{"compound": "Al1 Ca1 Pt2 Sc1", "space_group": "I-4m2", "method": "r²SCAN", "average partial charge on calcium by Bader partitioning [e]": 1.44, "average partial charge on scandium by Bader partitioning [e]": 1.57, "average partial charge on platinum by Bader partitioning [e]": -2.31, "average partial charge on aluminum by Bader partitioning [e]": 1.61}
{"compound": "Mo1 Sn3 Ti12", "space_group": "Pmmm", "method": "r²SCAN", "average partial charge on titanium by Bader partitioning [e]": 0.64, "average partial charge on molybdenum by Bader partitioning [e]": -2.31, "average partial charge on tin by Bader partitioning [e]": -1.80}
{"compound": "K1 Pd1 Sb2", "space_group": "R3m", "method": "r2SCAN+rVV10", "average partial charge on potassium by Bader partitioning [e]": 0.74, "average partial charge on palladium by Bader partitioning [e]": -0.62, "average partial charge on antimony by Bader partitioning [e]": -0.06}
{"compound": "Ge2 La3 Rh1 Sn3", "space_group": "P-62m", "method": "r²SCAN", "average partial charge on lanthanum by Bader partitioning [e]": 1.41, "average partial charge on rhodium by Bader partitioning [e]": -1.00, "average partial charge on tin by Bader partitioning [e]": -0.28, "average partial charge on germanium by Bader partitioning [e]": -1.19}